First-principles data

compound  symmetry  system  theory  formation energy E_f [eV]
cubic Rh2Ba  Fd-3m  point defect C_i^{0}, Ba-rich limit, 24-atom supercell  PET-OMat-S (machine-learned potential)  -1.05